First-principles data

Formula  Theory  Remark  Common logarithm of the high-pressure limiting rate coefficient in cm³ molecule⁻¹ s⁻¹ at 100 °C  Common logarithm of the high-pressure limiting rate coefficient in cm³ molecule⁻¹ s⁻¹ at 200 °C  Common logarithm of the high-pressure limiting rate coefficient in cm³ molecule⁻¹ s⁻¹ at 300 °C  Common logarithm of the high-pressure limiting rate coefficient in cm³ molecule⁻¹ s⁻¹ at 400 °C
gas-phase protolysis Ti(CH3)2Cp2 + CH3OH → Ti(CH3O)(CH3)2Cp + CpH  transition-state theory with Eckart tunneling on PBE0-D3(BJ)//ωB97X-D3(BJ)  the same calculation in ωB97M-V missed its lab check on rates; part of the path wasn't followed, so the barrier may be higher  -24.2  -22.2  -20.8  -19.7
the gas-phase protolysis AlCl3 + CH3C(O)OH → Al(CH3C(O)O)Cl2 + HCl  transition-state theory with Eckart tunneling on r2SCAN-D4//ωB97X-D3(BJ)  the same calculation in ωB97M-V missed its lab check on rates; overstated, as the saddle lies below the reactants  -9.7  -10.4  -11.0  -11.4